First-principles data

When the (11-20) facet of PbGeCSi (P3m1) (3.8 Å thick) is calculated with GGA-PBEsol, the avg. NN distance r_NN is 2.020 Å, the film thickness measured between the outermost atomic centers is 2.948 Å and the shortest interatomic distance d_min is 1.766 Å.
We ran LDA on Pt2GeSi (Cm) and found that its calculated energy band gap is 0.0 eV.
When the (100) facet of SnGeSi (C2/m) (6.2 Å slab, dangling bonds saturated with H) is calculated with GGA-PBE (remark: doubtful: it includes the strain energy of another functional's geometry), the excess energy per unit surface area vs. the bulk and free H2 molecules is 0.300 J/m^2.
We ran PET-MAD-S 1.6 (machine-learned potential) on the (11-20) facet of silver indium telluride (AgInTe2) (R3m) (7.0 Å thick) and found that its specific surface energy is 0.2 J/m^2.
We ran r²SCAN on the (110) facet of NaCl-type strontium selenide (8.8 Å thick) and found that its avg. NN distance r_NN is 3.018 Å, its film thickness measured between the outermost atomic centers is 6.653 Å and its shortest interatomic distance d_min is 2.997 Å.
When Zn2AsBr (R3m) is calculated with PET-OMAD-S+D3(BJ) (machine-learned potential), the elastic stiffness coefficient c44 is 8.90 GPa.
We ran GGA-PBE on the (11-20) facet of CrMoCN (P-6m2) (5.5 Å thick) (remark: doubtful) and found that its work function is 3.9 eV.
When the point defect Bi(Sn) in SnSiO4 (Cmmm) (1-in-4 replacement) is calculated with r²SCAN (remark: doubtful), the total spin magnetic moment of the cell is 0.499 μ_B and the maximum atom-resolved spin moment is 0.108 μ_B.
When the point defect La(Fe)^× in filled skutterudite LaFe4P12 (34-atom cell, chemical potentials of the pure elements) is calculated with GGA-PBEsol, the ΔE_f is 4.9 eV.
We ran GGA-PBE on Cd4HgS5 (Cm) and found that its lattice parameter a is 7.276 Å, its lattice parameter b is 4.201 Å and its c is 17.30 Å.
We ran GGA-PBE on the (001) facet of rock salt scandium nitride (8.9 Å thick) and found that its electron affinity χ is 3.5 eV.
We ran GGA-PBEsol on the (100) facet of CaSrO4 (I422) (4.9 Å thick) and found that its electron affinity χ is 1.7 eV.
We ran GGA-PBEsol on the point defect Va(N)^× (site 3 of 4) in Ga3AlN4 (Cm) (calculated in a cell of 32 atoms) and found that its average outward displacement of the defect's nearest neighbors is -0.061 Å and its maximum atomic displacement in the host lattice is 0.118 Å.
When a neutral Ca vacancy (next to 1 Ba, 9 Ca and 2 Sr) in BaSrCa8 (P4/m) (30-atom cell, from the pure elements) is calculated with GGA-PBEsol, the ΔE_f is 1.1 eV.
When a neutral Zr vacancy in HfZrTiN3 (P3m1) (24-atom cell) is calculated with r²SCAN, the DOS near E_F (about ±0.4 eV) is 0.306 states/eV per atom.
We ran r²SCAN on the point defect Nb(Ti) in SrPbTi2O6 (Pmm2) (1-in-8 replacement) and found that its lattice parameter a is 3.927 Å, its lattice parameter b is 7.870 Å, its c is 4.024 Å, its average bond length at the dopant site (6 nearest neighbors) is 1.995 Å and its ΔV/V (per-atom volumes) is 0.520 %.
We ran revTPSS on the (010) surface of alpha-SnS (Pnma) (10.1 Å film) and found that its electron affinity χ is 4.2 eV. As measured, SnS (Pnma) has an electron affinity of 3.65 eV (single crystal, 300 K, XPS and IPES).
We ran r²SCAN+D3(BJ) on a 2D sheet of SbGaSe2Te (R3m) (1-layer slab) (remark: doubtful: it includes the strain energy of another functional's geometry) and found that its cleavage energy E_cl is 0.3 J/m^2.
We ran GGA-PBEsol on the (010) facet of Pb3Sn2S5 (C2/m) (8.4 Å thick) and found that its electron affinity χ is 3.5 eV.
When the (100) facet of Li2Mg (Cmcm) (9.8 Å thick) is calculated with GGA-PBE, the avg. NN distance r_NN is 2.860 Å, the film thickness measured between the outermost atomic centers is 7.364 Å and the shortest interatomic distance d_min is 2.794 Å.
We ran r²SCAN on AgCu2 (P-3m1) (remark: doubtful) and found that its DOS near E_F (about ±0.4 eV) is 0.285 states/eV per atom.
When the (10-10) facet of lutetium fluoride (LuF3) (P-3m1) (10.1 Å thick) is calculated with PET-OMat-S (machine-learned potential), the specific surface energy is 0.4 J/m^2.
When a 2D sheet of W2MoS5Se (Cm) (1-layer slab) is calculated with r²SCAN+D3(BJ), the cleavage energy E_cl is 0.4 J/m^2.
We ran GGA-PBEsol on HfSn2N4 (P2_1/m) and found that its formation energy from the elements is -0.4 eV per atom.
When the (0001) surface of hexagonal-diamond Ge (P63/mmc) (16.8 Å film, hydrogen-capped) is calculated with HSE, the electron affinity χ is 4.0 eV.
When the point defect Va(O)^× (site 2 of 4) in HfSnGe2O8 (Cmm2) (calculated in a cell of 24 atoms) is calculated with HSE06@PBE, the calculated largest spacing between adjacent energy levels near the Fermi level is 2.067 eV and the calculated highest occupied to lowest unoccupied eigenvalue gap is 2.067 eV.
We ran PBE+D3 on the (001) surface of GeSiO4 (P-421m) (5.6 Å film) (remark: doubtful: it includes the strain energy of another functional's geometry) and found that its specific surface energy is 1.2 J/m^2.
We ran PET-OMat-S (machine-learned potential) on Ag2BrI (C2/m) and found that its mean atomic volume is 27 A^3/atom.
When the (100) facet of HfTiN2 (P4/nmm) (4.7 Å thick) is calculated with GGA-PBEsol, the DOS near E_F (about ±0.2 eV) is 0.505 states/eV per atom.
When the (110) facet of CsCl-type CoFe (12.1 Å thick) is calculated with GGA-PBE, the net magnetic moment μ is 2.3 μB/atom.
We ran r²SCAN on the point defect Ta(Ti) (8-fold site) in Ti7Nb3Si6 (P-62m) (dopant: Ta, 7.14%) and found that its DOS near E_F (about ±0.4 eV) is 0.782 states/eV per atom.
We ran PET-OMat-S (machine-learned potential) on the (001) surface of rock-salt SiC (Fm-3m) (8.1 Å film) and found that its specific surface energy is 1.2 J/m^2. In experiments on SiC (phase not stated), the mean surface energy is 2.8 J/m² (ceramic).